Relaxed structures from a DFT study of CO adsorbed on Si-terminated Mo3Si(110) precovered with 17.0 O per nm²

They can include metastable forms and reference structures, such as a clean host or a free molecule. Learned potentials proposed many of the starting structures, and made any amorphous part.

A slab (CMo48O24Si24), relaxed in rev-vdW-DF2 with the first 32 atoms held:
97
Lattice="11.9807 0 0 -3.9936 11.2955 0 0 0 22.5" pbc="T T F"
Si 5.99 0 6
Si 9.984 1.412 6
Si 1.997 2.824 6
Si 5.99 4.236 6
Si -1.997 5.648 6
Si 1.997 7.06 6
Si 5.99 8.472 6
Si -1.997 9.884 6
Mo 0.499 0.706 6.865
Mo 3.494 0.706 6.865
Mo -0.499 3.53 6.865
Mo 8.486 3.53 6.865
Mo 4.493 6.354 6.865
Mo 7.488 6.354 6.865
Mo 0.499 9.178 6.865
Mo 3.494 9.178 6.865
Mo 7.987 0.706 7.729
Mo 5.99 2.118 7.729
Mo 3.994 3.53 7.729
Mo 1.997 4.942 7.729
Mo 0 6.354 7.729
Mo -1.997 7.766 7.729
Mo 7.987 9.178 7.729
Mo 5.99 10.589 7.729
Mo 1.498 2.118 8.594
Mo 10.483 2.118 8.594
Mo 6.489 4.942 8.594
Mo 9.485 4.942 8.594
Mo 2.496 7.766 8.594
Mo 5.491 7.766 8.594
Mo -1.498 10.589 8.594
Mo 1.498 10.589 8.594
Si 3.98 1.424 9.449
Si -0.023 4.314 9.429
Si 3.987 5.596 9.432
Si 4.015 9.918 9.378
Si 7.993 11.22 9.358
Si 8.015 2.865 9.499
Si 8.005 7.047 9.463
Si -0.061 8.484 9.478
Mo 6.544 0.777 10.319
Mo 9.477 0.604 10.364
Mo 2.523 3.648 10.353
Mo 1.468 6.367 10.38
Mo 6.493 9.253 10.414
Mo 5.468 3.476 10.471
Mo -1.494 6.37 10.489
Mo -2.571 9.172 10.475
Mo 0.029 2.08 10.766
Mo 3.972 7.735 10.938
Mo 5.965 6.334 11.044
Mo 2.022 0.724 11.133
Mo 2.067 9.238 11.052
Mo 9.975 3.481 11.273
Mo 0.044 10.627 11.267
Mo 7.99 4.793 11.519
Mo 8.14 7.529 12.043
Mo 4.379 10.435 12.012
Mo 4.32 2.003 12.136
Mo 7.713 1.989 12.095
Mo 3.425 5.082 12.148
Mo -0.199 7.876 12.084
O 11.379 0.852 12.276
O 0.224 3.365 12.325
O -2.82 10.449 12.351
Mo 0.731 5.372 12.505
Mo 7.106 10.182 12.704
O 2.325 1.665 13.04
O -0.623 9.662 13.018
O 4.741 0.255 13.077
O 6.404 6.932 13.061
O 9.652 2.496 13.151
O 7.292 3.765 13.243
Si 5.649 3.875 13.243
Si 5.008 7.801 13.181
O 8.628 5.851 13.253
Si -1.741 6.108 13.287
Si 2.151 10.752 13.297
Si -2.178 9.203 13.426
O 7.46 0.448 13.542
Si 2.37 8.17 13.485
Si 1.3 2.84 13.56
O 1.108 7.119 13.612
O 5.438 9.37 13.553
O 4.744 5.128 13.682
Si 10.825 1.51 13.77
O 2.064 4.266 13.777
O 8.188 8.788 13.764
O 4.993 2.552 13.926
O -1.54 7.669 13.941
O -0.739 5.104 14.007
O 3.725 7.503 14.19
O 10.519 0.076 14.396
O 2.035 9.542 14.406
O 0.151 2.201 14.539
C -1.994 10.296 15.13
O -1.831 10.906 16.063

A slab (CMo48O24Si24), relaxed in rev-vdW-DF2 with the first 32 atoms held:
97
Lattice="11.9807 0 0 -3.9936 11.2955 0 0 0 22.5" pbc="T T F"
Si 5.99 0 6
Si 9.984 1.412 6
Si 1.997 2.824 6
Si 5.99 4.236 6
Si -1.997 5.648 6
Si 1.997 7.06 6
Si 5.99 8.472 6
Si -1.997 9.884 6
Mo 0.499 0.706 6.865
Mo 3.494 0.706 6.865
Mo -0.499 3.53 6.865
Mo 8.486 3.53 6.865
Mo 4.493 6.354 6.865
Mo 7.488 6.354 6.865
Mo 0.499 9.178 6.865
Mo 3.494 9.178 6.865
Mo 7.987 0.706 7.729
Mo 5.99 2.118 7.729
Mo 3.994 3.53 7.729
Mo 1.997 4.942 7.729
Mo 0 6.354 7.729
Mo -1.997 7.766 7.729
Mo 7.987 9.178 7.729
Mo 5.99 10.589 7.729
Mo 1.498 2.118 8.594
Mo 10.483 2.118 8.594
Mo 6.489 4.942 8.594
Mo 9.485 4.942 8.594
Mo 2.496 7.766 8.594
Mo 5.491 7.766 8.594
Mo -1.498 10.589 8.594
Mo 1.498 10.589 8.594
Si 8 11.235 9.334
Si -0.021 4.316 9.428
Si 3.97 5.625 9.417
Si 8.011 7.041 9.442
Si 4.024 9.932 9.431
Si 3.984 1.427 9.454
Si 8.007 2.859 9.491
Si -0.054 8.499 9.48
Mo 6.559 0.772 10.326
Mo 9.48 0.593 10.444
Mo 2.503 3.661 10.354
Mo -1.483 6.372 10.447
Mo 1.46 6.389 10.397
Mo -2.572 9.176 10.446
Mo 6.507 9.234 10.356
Mo 5.439 3.498 10.465
Mo 0.036 2.09 10.753
Mo 5.942 6.337 10.986
Mo 3.968 7.775 10.997
Mo 1.992 0.727 11.139
Mo 2.058 9.256 11.074
Mo 9.943 3.493 11.247
Mo 0.04 10.674 11.284
Mo 7.984 4.808 11.474
Mo 8.227 7.484 11.994
O 11.145 0.774 12.108
Mo 4.256 2.096 12.145
Mo 7.62 2.073 12.088
Mo 3.279 5.112 12.133
Mo -0.254 7.868 12.091
Mo 4.46 10.562 12.245
O 0.04 3.353 12.364
O -2.88 10.476 12.367
Mo 0.679 5.336 12.521
Mo 7.062 10.005 12.597
O 6.538 6.771 12.92
O 2.223 1.645 13.044
O -0.645 9.678 12.998
O 4.62 0.353 13.122
O 9.517 2.555 13.12
O 7.202 3.867 13.222
Si 5.567 4.065 13.188
O 8.75 5.821 13.22
Si 2.011 10.78 13.247
Si 4.96 7.232 13.339
O 5.426 8.943 13.32
Si -1.661 6.135 13.435
Si -2.201 9.213 13.4
O 7.261 0.53 13.528
Si 2.364 8.2 13.507
Si 10.566 1.395 13.591
Si 1.121 2.747 13.557
O 1.098 7.137 13.571
O 8.19 8.716 13.733
O 1.918 4.165 13.803
O 4.772 5.419 13.759
O 4.834 2.804 13.919
O -1.509 7.713 14.013
O 5.889 11.27 13.989
O -0.673 5.122 14.148
O 3.634 7.514 14.319
O -0.057 1.911 14.412
O 1.974 9.583 14.385
C -2.007 10.321 15.094
O -1.82 10.929 16.024

A slab (Mo48O23Si24), relaxed in rev-vdW-DF2 with the first 32 atoms held:
95
Lattice="11.9807 0 0 -3.9936 11.2955 0 0 0 22.5" pbc="T T F"
Si 5.99 0 6
Si 9.984 1.412 6
Si 1.997 2.824 6
Si 5.99 4.236 6
Si -1.997 5.648 6
Si 1.997 7.06 6
Si 5.99 8.472 6
Si -1.997 9.884 6
Mo 0.499 0.706 6.865
Mo 3.494 0.706 6.865
Mo -0.499 3.53 6.865
Mo 8.486 3.53 6.865
Mo 4.493 6.354 6.865
Mo 7.488 6.354 6.865
Mo 0.499 9.178 6.865
Mo 3.494 9.178 6.865
Mo 7.987 0.706 7.729
Mo 5.99 2.118 7.729
Mo 3.994 3.53 7.729
Mo 1.997 4.942 7.729
Mo 0 6.354 7.729
Mo -1.997 7.766 7.729
Mo 7.987 9.178 7.729
Mo 5.99 10.589 7.729
Mo 1.498 2.118 8.594
Mo 10.483 2.118 8.594
Mo 6.489 4.942 8.594
Mo 9.485 4.942 8.594
Mo 2.496 7.766 8.594
Mo 5.491 7.766 8.594
Mo -1.498 10.589 8.594
Mo 1.498 10.589 8.594
Si -0.019 4.314 9.426
Si 3.987 5.597 9.433
Si 4.016 9.918 9.38
Si 7.991 11.216 9.353
Si 3.984 1.421 9.451
Si 8.015 2.861 9.496
Si 8.006 7.043 9.469
Si -0.063 8.486 9.482
Mo 6.545 0.773 10.318
Mo 9.483 0.602 10.368
Mo 2.522 3.652 10.351
Mo 1.471 6.372 10.381
Mo 6.489 9.255 10.422
Mo 5.466 3.472 10.468
Mo -1.49 6.373 10.489
Mo -2.572 9.161 10.479
Mo 0.026 2.078 10.762
Mo 3.969 7.739 10.942
Mo 5.957 6.336 11.046
Mo 2.025 0.729 11.115
Mo 2.064 9.239 11.059
Mo 9.976 3.49 11.261
Mo 0.037 10.613 11.288
Mo 7.979 4.788 11.514
Mo 4.378 10.434 12.019
Mo 4.314 2.003 12.134
Mo 7.713 1.99 12.089
Mo 3.43 5.081 12.149
Mo 8.1 7.513 12.062
Mo -0.177 7.899 12.103
O 11.348 0.864 12.27
O 0.245 3.364 12.307
O -2.854 10.472 12.278
Mo 0.741 5.371 12.5
Mo 7.1 10.207 12.731
O 2.325 1.674 13.016
O 4.753 0.256 13.059
O 9.643 2.525 13.14
O 6.391 6.927 13.086
O -0.659 9.702 13.11
O 7.284 3.756 13.237
Si -1.755 6.062 13.231
Si 5.003 7.808 13.193
Si -2.197 9.094 13.188
Si 5.643 3.866 13.253
O 8.607 5.83 13.25
Si 2.156 10.753 13.312
O 7.461 0.455 13.542
Si 2.369 8.164 13.498
Si 1.302 2.836 13.561
O 1.111 7.109 13.618
O 5.433 9.37 13.572
O 4.739 5.121 13.686
Si 10.806 1.534 13.765
O 2.064 4.264 13.775
O 8.227 8.851 13.796
O 4.986 2.543 13.927
O -1.536 7.62 13.863
O -0.742 5.079 13.97
O 3.722 7.491 14.194
O 10.457 0.1 14.371
O 2.047 9.538 14.41
O 0.137 2.208 14.525
